Simulation summary

[PBEsol on rescaled r2SCAN geometries] HfN (Fm-3m), C trapped at a vacancy of Hf, C next to 1 N, host N displaced off the lattice sites (remark: not checked against measurements): interstitial C–vacancy binding energy without zero-point correction (positive = attractive) = 0.88 eV, C–vacancy binding energy (relative to interstitial C, positive for attraction, with r2SCAN ZPE correction) = 0.84 eV